Computed values

[HSE06 hybrid DFT] Sc3ZnN2 [P6_3/mmc], In replacing Zn (InZn), 1 in every 8 substituted: density of states within about 0.4 eV of the Fermi energy = 0.320 states/eV per atom
[HSE12s] Ti3Cu4Al [Pmm2]: density of states within about 0.4 eV of the Fermi energy = 0.456 states/eV per atom
[DFT (PBEsol)] V3Ga2N [P4_132], P replacing N (P_N), 1 in every 4 substituted: density of states within about 0.4 eV of the Fermi energy = 0.663 states/eV per atom
[DFT (PBEsol)] PtZn3 [Pm-3m], Mn substituting for Pt, 1 in 8: density of states within about 0.4 eV of the Fermi energy = 0.311 states/eV per atom, spin polarization near the Fermi level = -4.95 %, net magnetic moment of the simulation cell (spin only) = 2.966 μ_B, highest spin magnetic moment among all atomic sites = 3.074 μ_B
[optB86b-vdW] ZrTe3 [P21/m], Ti substituting for Zr, 1 in 8: density of states within about 0.4 eV of the Fermi energy = 0.316 states/eV per atom
[DFT (PBEsol)] TiPd14Sn [P4/mmm], neutral Pd vacancy (site 4 of 5), 32-atom cell: density of states within about 0.4 eV of the Fermi energy = 0.988 states/eV per atom
[OFR2] TiAu9 [C2/m], neutral Ti-on-Au antisite defect (TiAu) (site 2 of 5), 30-atom host supercell: density of states within about 0.4 eV of the Fermi energy = 0.474 states/eV per atom
[HSEsol] V5Mo3 [P4/mmm], Nb replacing Mo (Nb_Mo) (site 2 of 2), 1 in every 12 substituted: density of states within about 0.4 eV of the Fermi energy = 0.896 states/eV per atom